Computed values

compound & symmetry & system & method & remark & result \\
\hline
Ru(0001), with a quarter layer of O in hcp hollows (2×2) & - & surface O atom (bonded to 3 Ru, and to Al of the adsorbate; 0.2 Å above the adsorbate-free surface's top heavy atom) beside intact adsorbed AlHMe2, coverage 0.99 per nm² & r2SCAN ΔSCF on r2SCAN+rVV10 geometries & its lab check passed, but had no case like this; partly dissociated, with a bond stretched by over 18%; at best metastable, as a reacted form is lower & O 1s binding energy (referenced to the Fermi level, calibrated to one measured line) 530.47 eV \\
gaseous S2 & - & name: disulfur & PBE0-D3(BJ)//ωB97X-D3(BJ) & - & adiabatic IE 9.55 eV \\
N-for-O substitution in amorphous In-Zn oxide with 1 In to every 2 Zn & - & E$_F$ = E$_C$, relative to ½N$_2$ and ½O$_2$, O site bonded in the pristine host to Zn at 1.92, 1.99 and 2.08 Å and In at 2.10 Å & HSE06 & a learned potential made the glass; not checked against measurements, and a related check on crystals missed; one site in one model & formation energy at charge +1 4.65 eV; formation energy at charge -1 3.87 eV \\
bare W(110) surface & - & reaction HfCp(NMe2)3 → C11H22HfN3* + H* (by C-H scission; HfCp(NMe2)3 = (cyclopentadienyl)tris(dimethylamido)hafnium) at a full inhibitor layer of acetic acid (bound by AcOH → C2H3O2* + ½ H2; 7.4 per nm²), less one molecule per cell,, supercell area of 1.48 nm² & r2SCAN+rVV10 & not checked against measurements; a product has no bond to the surface, and might desorb & reaction energy with the products still adsorbed, referenced to the separated reactants 0.50 eV \\
the reaction Ti(CH3CH(CH2)CH3)Cl3* + H* → TiCl3* + CH3CH(CH3)CH3* on Al-terminated γ-TiAl(110) & - & - & harmonic transition-state theory on r2SCAN+rVV10//rev-vdW-DF2 & the same calculation in rev-vdW-DF2 missed its lab check on barriers; the energy of spin polarization is rev-vdW-DF2's; a much lower path may exist; the slab's lower magnetic state isn't used & common logarithm of the rate constant of the back reaction in s⁻¹ per site, at 300 °C and unit coverages 2.1 \\
bare amorphous HfO$_2$ surface & - & etch step (*F)3(*O)2(*OH)HfF → the surface without it + HfF4(g) (HfF4 leaving; once the site has reacted with 4 HF), cell area 1.19 nm² & r2SCAN+rVV10 & one patch of a glass that a learned potential made & ZPE correction to the reaction energy with products fully separated -0.06 eV \\
amorphous In-Zn mixed oxide with a molar In-to-Zn ratio of 1:3 & - & In atom (with a share of the trapped electrons; neighbours O at 2.13, 2.24 and 2.26 Å; nearest metal Zn at 2.66 Å; 2.48 Å from the defect) at interstitial H (charge -1; as a hydroxyl; nearest metals Zn at 2.4 Å, Zn at 2.4 Å, In at 2.5 Å, In at 2.6 Å and Zn at 3.4 Å) & HSE06 ΔSCF on r2SCAN geometries & not checked against measurements; a learned potential made the glass; it may ionize in a larger cell; metals trap two of the electrons, and in HSE06 such forms are almost never as stable as charge +1; without the cell's charged background, about 0.2 eV higher per unit of positive charge & In 3d XPS binding energy shift vs. the mean over In atoms in the defect-free film -0.71 eV \\
low-density non-crystalline InGaZnO$_4$ (mass density 5.53 g/cm³) & - & O atom (bonded to 1 In and 2 Ga; 3.18 Å from the defect) at an O vacancy (charge 0; the missing O was bonded to 2 In and 1 Ga; nearest metals In at 1.5 Å, Ga at 1.7 Å, In at 2.5 Å, Zn at 3.2 Å and In at 3.5 Å) & r²SCAN & such values missed their lab check; a learned potential made the glass & C_Q(¹⁷O) 5.15 MHz; quadrupole asymmetry parameter η 0.46 \\
Cl adatom on Al-terminated Al$_3$Ti(110) & - & - & detailed balance with unit sticking on rev-vdW-DF2 & this method missed its lab check on binding energies & log10 k$_{des}$ (s⁻¹) at 200 °C -24.9; log10 k$_{des}$ (s⁻¹) at 300 °C -18.1; log10 k$_{des}$ (s⁻¹) at 400 °C -13.4 \\
α-cristobalite SiO2(101) with 4.9 single silanols per nm² & - & band of the antisymmetric Si-O stretch of O bonded to two Si (mixed with the rock of CH3 bonded to N; one mode per cell) at the reacting site after the step O-H* + SiMe2(NMe2)2 → O-SiMe(NMe2)2* + CH4, 1.6 nm² cell & rev-vdW-DF2 & such values missed their lab check in r2SCAN+rVV10; the product may have lower forms & harm. freq. 1086 cm^-1 \\
the aqueous equilibrium [In(H2O)6]³⁺ + C4H13N3 ⇌ [In(C4H13N3)(H2O)3]³⁺ + 3 H2O & - & ligand, in any protonation state: diethylenetriamine & ωB97M-V/SMD//B3LYP-D4 with no outer waters & this method missed its lab check; the method's mean absolute error on like measurements is 8.1 log units & log K for binding at 25 °C 25.8; standard reaction Gibbs energy at 25 °C -147.1 kJ/mol \\
Ge(100)-(2×1) with 0.5 ML OH and 0.5 ML H (one of each on every dimer, OH all on one side of the row) & - & band of the symmetric C-H stretch of CH3 bonded to N (mixed with the C-H stretch of CH2 bonded to C and N; 3 modes per cell) at the reacting site after the step O-H* + Hf(NEtMe)4 → O-Hf(NEtMe)3* + HNEtMe, simulation cell of 1.3 nm² & r2SCAN+rVV10 & not checked against measurements; this method's intensities are noisy on Si and Ge, and weak ones by twofold or more; the product may have lower forms & IR intensity per cell with the field normal to the surface 130 km/mol \\
electron-attachment-induced cleavage of vapor-phase SnHF into neutral SnF and the atomic hydrogen anion & - & - & r2SCAN-D4//ωB97X-D3(BJ) & not checked against measurements & thermochemical threshold at 0 K 1.82 eV \\
SiH$_4$* + Cl* → SiH$_3$* + HCl* on Si-terminated CoSi$_2$(111) & - & - & rev-vdW-DF2 & not checked against measurements; an adsorbed state has a lower form, perhaps behind a barrier & surface reaction energy ΔE, each adsorbate in its own cell 0.05 eV \\
zinc-blende GeSi & - & Ga-on-Si substitution, under the most favourable growth conditions for the dopant, Δμ_Ga = 0 eV and Δμ_Si = 0 eV relative to the elemental phases & r2SCAN with HSE06 band edges + a hydrogenic model with r2SCAN's band mass & not checked against measurements & formation energy in the 0 charge state with the Fermi level at the valence band maximum 0.53 eV \\
c-silicon & - & defect pair of Pt at a substitutional site and a H interstitial defect, charge 0, spin 1/2, about Cs symmetry, nucleus: Si with 3 Si at 2.33 to 2.38 Å, 1 H at 2.35 Å and 1 Pt at 2.37 Å, 2.37 Å from the atom with the most spin, mean of 2 alike & DD-PBE0 on HSE06 geometries & - & atomic spin population (Voronoi partitioning) 0.145 electrons \\
organosilicate glass (SiCOH) with one methyl group to three Si (modelled as Si30C10O55H30) & - & reaction Si-CH3 + HCl → Si-Cl + CH4 of one molecule with one Si-CH3 bond, at one 1.84 Å bond picked for a low product, with the attacked Si bonded to 3 O and 1 C, and the leaving C to 3 H and 1 Si at angles of 111°, 111° and 111° to the bond & PBE0-D3(BJ) on r2SCAN+rVV10 geometries & the same calculation in r2SCAN+rVV10 missed its lab check on reaction energies; the glass is a bond-switching model & reaction energy (relative to the gas-phase molecule and pristine glass, by-product in the gas phase, negative if exothermic) -0.98 eV \\
InGaZnO$_4$ (R3m) doped with hafnium to 7.7×10²⁰ atoms/cm³ (6.25% of the indium sites) & - & crystal with Ga and Zn in separate layers, periodic array of neutral dopants, at the undoped r2SCAN lattice, site symmetry 3m, no spin-orbit coupling & TASK on r2SCAN geometries & not checked against measurements; another form is close in energy, and other methods may prefer it & free electrons per dopant 1 \\
pre-reaction complex of the gas-phase addition MoO$_2$Cl$_2$ + H$_2$O → MoO(OH)$_2$Cl$_2$ & - & S = 0 & PBE0-D3(BJ)//ωB97X-D3(BJ) & not checked against measurements & ΔH_298 with respect to the isolated reactants -30.9 kJ/mol \\
aqueous cleavage of the Sn-O bond of Sn(OH)3-OZn(OH)(H2O)2 (a cluster model of an oxide of In, Ga, Zn or Sn, such as IGZO or ITO) by HF2⁻ & - & 3 extra explicit H2O, [etchant] = 1 M, incoming ligand coordinates to the metal first & ωB97M-V/C-PCM//B3LYP-D4 & this method missed its lab check; the change with temperature is unreliable; the metal has fewer neighbors than in many solids, so may react far more easily than its film; the metal may hold too few waters; ωB97M-V's barriers on metals are below measured ones; forms with a further bridge, which can be much lower, were left out & lg(k/s⁻¹) per bond from Eyring theory at 80 °C and c(etchant) = 1 mol/L 0.4 \\
surface reaction SiHN(CH$_3$)$_2$* → N(CH$_3$)$_2$* + SiH* on the Si termination of TiSi(210) indexed with b < c < a & - & - & optB88-vdW//rev-vdW-DF2 & the same calculation in rev-vdW-DF2 missed its lab check & forward activation barrier from the adsorbed reactant 0.98 eV \\
reaction [Cu(C$_3$H$_4$N$_2$)(H$_2$O)$_2$]⁺ ⇌ [Cu(C$_3$H$_4$N$_2$)(OH)] + H$_2$O + H⁺ in aqueous solution & - & ligand, in any protonation state: imidazole & ωB97M-V/SMD//B3LYP-D4 with no outer waters and a literature proton hydration energy & this method missed its lab check; the method's mean absolute error on like measurements is 4.1 log units & pKa (25 °C) 5.7; standard reaction Gibbs energy at 25 °C 32.7 kJ/mol \\
bare β-Si3N4(0001) & - & Cl atom (in Cl3Si; bonded to Si; one of 2 alike) of reacted SiCl4 (split into Cl3Si (on N and Si) and Cl (on Si)), coverage 0.67 per nm² & r2SCAN on r2SCAN+rVV10 geometries & the surface is metastable, as it has a lower form; other products may be lower & Bader charge on Cl in the ground state -0.72 e; Bader charge of Cl with the core hole (hole charge included) 0.01 e; core-hole-induced increase in the adsorbate's Bader electron count (overestimates CT) 0.19; CLS_max − CLS_min for Cl 2p3/2 over like atoms (initial state) 0.26 eV \\
beta-Ga2O3 & C2/m & Fe migration by the interstitial mechanism, path: the lowest for long-range travel along one line, charge +3 & r²SCAN & not checked against measurements & migration energy 0.67 eV \\
adsorbed MoBr$_3$ on Si-terminated tetragonal MoSi$_2$(112) & - & - & detailed balance with unit sticking on rev-vdW-DF2 & this method missed its lab check on binding energies & log10 k$_{des}$ (s⁻¹) at 200 °C -35.5; log10 k$_{des}$ (s⁻¹) at 300 °C -26.1; log10 k$_{des}$ (s⁻¹) at 400 °C -19.5 \\
Mo(CH$_2$CHCH$_2$)(CO)(a) → Mo(CH$_2$CHCH$_2$)(a) + CO(a) on the molybdenum (321) surface & - & - & RPBE//rev-vdW-DF2 & this method puts whole depositions too far uphill & surface reaction energy ΔE, each adsorbate in its own cell 0.31 eV \\
C & Fd-3m & Ag migration by the interstitial mechanism, path: the lowest for long-range travel, charge +1 & r²SCAN & - & migration energy 4.25 eV \\
sinoite (disilicon dinitride oxide) & - & oxygen divacancy, lowest-energy structure taken separately for each charge & DD-r2SCAN & the supercell may bias an open shell's anisotropy; not checked against measurements & lowest principal elastic dipole moment at charge -1 and E$_F$ = E$_v$ (positive sign: defect expands the lattice) -33.7 eV; P$_2$ (principal elastic dipole components ordered P$_1$ ≤ P$_2$ ≤ P$_3$, positive = expansive), q = -1, E$_F$ = E$_{VBM}$ -9.6 eV; P$_{max}$(q = -1, E$_F$ = E$_{VBM}$), largest eigenvalue of the elastic dipole tensor (positive = expansion) -1.6 eV \\
clean Si(001)-(2×1) surface & - & reaction AsH3(g) → AsH2* + H* (dissociative adsorption; AsH2 goes to the Si atom and H to the Sb atom) at the two atoms of one dimer (bare Si and bare Sb), surface supercell of 2.36 nm² & transition-state theory on r2SCAN+rVV10 & this method missed its lab check on barriers; a barrierless path may exist; a lower path may exist; the adsorbed state is at another site & base-10 logarithm of the rate constant (s⁻¹) at 400 °C, with the adsorbed state as the initial state 4.8; base-10 logarithm of the rate constant (s⁻¹) at 600 °C, with the adsorbed state as the initial state 6.7; base-10 logarithm of the rate constant (s⁻¹) at 800 °C, with the adsorbed state as the initial state 8.0; base-10 logarithm of the rate constant (s⁻¹) at 1000 °C, with the adsorbed state as the initial state 8.9 \\
a Zn vacancy with added 2 H near the interface of amorphous HfO2 on amorphous InGaZn4O7 & - & 2.2 Å into the amorphous InGaZn4O7 from interface 1 & HSE06 & one site in one model; includes a wider rearrangement of the stack; not checked against measurements & energy released on binding 2 free H atoms, for E$_F$ = E$_{CBM}$ of amorphous InGaZn$_4$O$_7$ 6.38 eV \\
wurtzite zinc oxide & - & Cu-on-Zn substitution, charge +1, spin 1, about C1 symmetry, nucleus: Zn with 4 O at 1.95 to 2.04 Å, 3.21 Å from the atom with the most spin, mean of 3 alike & HSE06 & the isotropic part lacks core polarization & a$_{iso}$(⁶⁷Zn) -3.35 MHz; ⁶⁷Zn dipolar hyperfine coupling T (A∥ = a$_{iso}$ + 2T) -0.36 MHz \\
ionization equilibrium C$_6$H$_9$NO$_6$ ⇌ H⁺ + C$_6$H$_8$NO$_6$⁻ (aqueous) & - & ligand, in any protonation state: nitrilotriacetate & DLPNO-CCSD(T)/CBS//B3LYP-D4 plus ωB97M-V/SMD solvation with no outer waters and a literature proton hydration energy & the same calculation in ωB97M-V/SMD missed its lab check; the method's mean absolute error on like measurements is 3.2 log units & pKa (25 °C) 3.3 \\